Computed values

CaPbMgTeO₆ (space group P2₁)
functional: HSE
computed band gap: 4.22 eV

RbY₂AgSe₄ (space group Cmcm)
functional: HSE
computed band gap: 1.97 eV